Simulation summary

formula, system, theory, Si–C(leaving group) Wiberg bond index, IAO net charge q(Si) of the central atom [e], partial charge on the leaving carbon from intrinsic atomic orbital analysis [e], Wiberg bond order of the Si–O bond being formed
first transition state in the aqueous cleavage of the Si-C bond of SiF3-CH2Si(OH)3 (a cluster model of SiC or SiCO) by acid hydrolysis with H3O⁺, "3 further explicit waters, etchant at 1 mol/L, associative path; at this point: Si-O forms and H transfer", ωB97M-V/SMD//B3LYP-D4, 0.76, 1.97, -1.19, 0.26